Computed values

| Crystal | Space group | System | Method | Remark | IP [eV] | experimental value |
|---|---|---|---|---|---|---|
| CsLiSeO4 | F-43m | (110) facet, 11.5 Å film | HSE | - | 7.5 | - |
| MgHgZnTe3 | Cm | (010) facet, 8.9 Å film | r²SCAN+D4 | - | 5.6 | - |
| PbS | P21/m | (010) surface, 4.0 Å film | WC | - | 4.7 | PbS (Fm-3m): ionisation energy = 5 eV (photoemission threshold) |
| AcCuTeO6 | P312 | (11-20) surface, 5.2 Å film | HSE | - | 7.7 | - |
| ordered W0.5Mo0.5SSe | Pmc2_1 | isolated sheet, 1 layer | rev-vdW-DF2 | - | 5.7 | - |
| CuB2C8N8 (copper(II) tetracyanoborate) | - | neutral point defect V_C (site 1 of 3) in a sheet, 19-atom cell | DFT-LDA | doubtful | 8.1 | - |
| Ga3SeS2 | - | isolated sheet | DFT-LDA | doubtful | 6.1 | - |
| Hf3Pt2Se10 | C2/m | isolated sheet, 2 layers | rVV10 | - | 5.5 | - |
| HfSi2C3 | Imm2 | (100) surface, 6.4 Å film | r²SCAN | - | 4.5 | - |
| GdNbO4 | I41/a | (101) surface, 4.7 Å film | r²SCAN+SOC | - | 5.4 | - |
| YNb2O6 | C2/m | (010) facet, 7.6 Å film | GGA-PBEsol | - | 3.7 | - |
| stannite Cu2HgSiTe4 | I-42m | (100) facet, 12.2 Å film | HSE | - | 5.0 | - |
| CaB2C2 | I4/mcm | (100) facet, 8.0 Å film | HSE12 | - | 5.6 | - |
| Mg2SeI2 | - | Cl substituting for Se in a sheet, 1 in 9 | HSE | - | 3.2 | - |
| ordered ZnSe0.5Te0.5 | Cm | (010) facet, 8.3 Å film | SG4 | - | 5.3 | - |
| HfTeSe4 | C2/m | sheet, 1 layer | optB88-vdW | - | 5.9 | - |
| RbAuCdS2 | Pcca | (001) surface, 13.9 Å film | HSE | - | 3.9 | - |
| VNICl3 | P-1 | sheet, 1 layer | rVV10 | - | 6.7 | - |
| ordered Mg0.5Zn0.5S0.5Se0.5 | R3m | (11-20) facet, 6.0 Å film | r²SCAN | - | 6.1 | - |
| ordered Sn0.4Ge0.6Se0.2Te0.8 | Imm2 | (100) facet, 8.4 Å film | HSE | - | 4.7 | - |
| CoPTe | P2_1/c | (010) facet, 11.5 Å film | HSE | - | 5.0 | - |
| CsSrBiBr6 | P312 | (11-20) facet, 7.6 Å film | HSE | - | 6.9 | - |
| GaI2 (gallium diiodide) | C2 | (100) facet, 20.6 Å film | r²SCAN+rVV10 | - | 6.6 | - |
| SrSeO4 (strontium selenate) | Cmcm | (100) facet, 11.2 Å film | r²SCAN | - | 7.8 | - |
| SiSb2Te4 | R-3m | isolated sheet, 2 layers | optPBE-vdW | - | 4.8 | - |
| Sr2YSbO6 | R-3 | (11-20) facet, 11.7 Å film | HLE16 | - | 6.9 | - |
| BeAg2SnS4 | I-42m | (100) facet, 5.2 Å film | HISS | - | 6.3 | - |
| Ga4BP5 | R3m | (11-20) surface, 5.6 Å film | GGA-PBEsol | - | 5.1 | - |
| Pb3SSe2 | P2_1/m | (010) facet, 6.4 Å film | TASK | - | 4.6 | - |
| CaBi2F8 | - | (100) film, about 8 Å thick (on the ordered crystal's own axes), with H for the outermost F | r²SCAN | - | 6.1 | - |
| CdSnAsSb | Cc | (010) facet, 13.4 Å film | GGA-PBEsol | - | 4.7 | - |
| ordered Sc2S2.5Se0.5 | C2/m | (010) facet, 5.5 Å film | rev-vdW-DF2 | - | 5.3 | - |